DFT results

Task: estimate the RPBE result for Pb2MgS2Se (space group P-3m1) (on the lattice of Pb2CdS2Se).
Answer: calculated band gap E$_{g}$ 0.63 eV